Simulation summary

* Ti5Si (Cmmm), (100) surface, 3.9 Å film: HISS (remark: doubtful: it includes the strain energy of another functional's geometry) surface energy per unit area 1.84 J m⁻²
* LiAgCu₁₆ (C2/m, #12): OFR2 (remark: doubtful: it includes the strain energy of another functional's geometry) E_form 0.02 eV atom⁻¹
* ordered Hf₀.₇₅Zr₀.₂₅MoSi (Pm, #6): SevenNet-l3i5 (machine-learned potential) S-wave velocity of the polycrystalline material 2.477 km/s, Debye temperature from elastic constants 323.8 K
* Ru₄Co₃Ir₅ (C2, #5): DFT-r2SCAN mean separation ⟨d⟩ between cobalt and its 12 closest neighbors 2.646 Å, mean separation ⟨d⟩ between iridium and its 12 closest neighbors 2.657 Å